Calculated properties

We ran DFT-HSE06 on C on Se's site in wurtzite CdSe (space group P63mc) (with the pure elements as reservoirs) (remark: not checked against measurements) and found that its defect formation enthalpy with the Fermi energy at midgap is 6.68 eV, its most stable charge state with the Fermi level at midgap is -1 e, its formation energy at the VBM for charge state +3 is 5.66 eV, its formation energy at the VBM for charge state +2 is 5.70 eV, its formation energy at the VBM for charge state 0 is 6.75 eV and its formation energy at the VBM for charge state -1 is 7.48 eV. When stannite-type Cu2GeTe4Zn (structure optimized with r2SCAN) is calculated with r2SCAN with spin–orbit coupling + Boltzmann transport with a constant relaxation time (remark: the same calculation in r2SCAN missed its lab check on Hall coefficients for a constant mean free path; without dispersion, so weakly bound layers or chains may lie too far apart; its Fermi surface is small, so slight doping could change this greatly; it has a gap, or nearly one, in some functional, so may be no metal; a component's sign depends on the scattering that is assumed), the ordinary Hall coefficient for B ∥ a and ω_cτ ≪ 1 at 295 K (R_H < 0 for electrons) is -281 ×10⁻¹⁰ m³/C, the ordinary Hall coefficient R_0 in the low-field limit (T = 295 K, H ∥ c, negative for electrons) is -373 ×10⁻¹⁰ m³/C and the orientationally averaged weak-field ordinary Hall coefficient at 295 K is -311 ×10⁻¹⁰ m³/C. We ran r2SCAN+rVV10 on polar orthorhombic (Pca21) Hf0.5Zr0.5O2 with Y on 6.25% of the cation sites and compensating vacancies on 1.56% of the O sites (stress-free, one quasi-random Hf15Zr15Y2O63 cell, single domain, axis 1 the long one and 3 along the polarization as counted from fluorite) (remark: not checked against measurements) and found that its piezoelectric constant e33 is -1.43 C/m², its piezoelectric constant e31 is -1.29 C/m², its piezoelectric constant e32 is -1.58 C/m², its piezoelectric constant e15 is -0.18 C/m² and its piezoelectric constant e24 is 0.65 C/m². When the reaction Al(acac)(CH3)2* → Al(acac)(CH3)* + CH3* on Rh(111) (acac: acetylacetonate) is calculated with rev-vdW-DF2 (remark: this method missed its lab check), the E_TS − E(gas-phase reactant) is -2.17 eV.